Within r2SCAN shifted to the HSE06 gap, Mg3CdC4O12 in R32 is found to have a refractive index at 589 nm (across c) of 1.74 and a refractive index at 589 nm (along c) of 1.54.
InS in R3m was studied in r2SCAN shifted to the HSE06 gap, where its refractive index at 589 nm (across c) equals 4.46 and its refractive index at 589 nm (along c) equals 4.58.
Within r2SCAN shifted to the HSE06 gap, K4Ac3BiO8 in R-3m is found to have a refractive index at 589 nm (across c) of 2.05 and a refractive index at 589 nm (along c) of 1.92.
Within r2SCAN shifted to the HSE06 gap + SOC, Cd2PbRb2Se4 in C2/m is found to have a refractive index at 589 nm (at 36° from a) of 2.73, a refractive index at 589 nm (at 16° from c) of 2.81 and a refractive index at 589 nm (along b) of 2.89.
ferroelectric CsH2PO4 was studied in r2SCAN shifted to the HSE06 gap, where its refractive index at 589 nm (along b) equals 1.53, its refractive index at 589 nm (perpendicular to the ab plane) equals 1.54 and its refractive index at 589 nm (along a) equals 1.55. As measured, CsH2PO4 (P21/m) has a refractive index of 1.508 (at 589 nm, least principal value, optical microscopy).
Within r2SCAN+rVV10 shifted to the HSE06 gap, Sb2S6O21 in P-1 is found to have a refractive index at 589 nm (at 43° from c) of 1.75, a refractive index at 589 nm (at 42° from b) of 1.78 and a refractive index at 589 nm (at 52° from a) of 1.79.
Within r2SCAN shifted to the HSE06 gap, CdNa4Ge2Se6 in C2 is found to have a refractive index at 589 nm (nearly perpendicular to the bc plane) of 2.46, a refractive index at 589 nm (at 10° from c) of 2.53 and a refractive index at 589 nm (along b) of 2.60.
C18H18S4 in P21/c was studied in r2SCAN+rVV10 shifted to the HSE06 gap, where its refractive index at 589 nm (along b) equals 1.77, its refractive index at 589 nm (at 14° from a) equals 2.17 and its refractive index at 589 nm (at 20° from c) equals 2.21.
RuCa2Na3O6 in C2/m was studied in r2SCAN shifted to the HSE06 gap, where its refractive index at 589 nm (perpendicular to the ab plane) equals 2.05, its refractive index at 589 nm (along a) equals 2.12 and its refractive index at 589 nm (along b) equals 2.12.
mottramite (PbCuVO5H) was studied in r2SCAN shifted to the HSE06 gap, where its refractive index at 589 nm (along a) equals 2.16, its refractive index at 589 nm (along b) equals 2.14 and its refractive index at 589 nm (along c) equals 2.23.
Within r2SCAN+U shifted to the HSE06 gap, CuMnV4O12 in C2 is found to have a refractive index at 589 nm (along b) of 0.68, a refractive index at 589 nm (at 3° from c) of 1.86 and a refractive index at 589 nm (nearly perpendicular to the bc plane) of 2.20.
Within r2SCAN shifted to the HSE06 gap, La4Zr3O12 in P1 is found to have a refractive index at 589 nm (at 57° from b) of 2.05, a refractive index at 589 nm (at 40° from c) of 2.08 and a refractive index at 589 nm (at 35° from b) of 2.09.
Within r2SCAN+U+rVV10 shifted to the HSE06 gap, CsMgMnCl6 in C2 is found to have a refractive index at 589 nm (at 28° from a) of 1.51, a refractive index at 589 nm (at 30° from c) of 1.82 and a refractive index at 589 nm (along b) of 1.86.
Within r2SCAN+rVV10 shifted to the HSE06 gap, C15H10ClNO in P-1 is found to have a refractive index at 589 nm (at 15° from b) of 1.60, a refractive index at 589 nm (at 5° from a) of 1.94 and a refractive index at 589 nm (at 29° from c) of 2.25.
Within r2SCAN shifted to the HSE06 gap, In2SrSi2O8 in P21/c is found to have a refractive index at 589 nm (at 43° from c) of 1.67, a refractive index at 589 nm (at 47° from a) of 1.68 and a refractive index at 589 nm (along b) of 1.69.
Within r2SCAN+rVV10 shifted to the HSE06 gap, Sn2BaO3 in Pca21 is found to have a refractive index at 589 nm (along a) of 3.16, a refractive index at 589 nm (along b) of 2.51 and a refractive index at 589 nm (along c) of 3.49.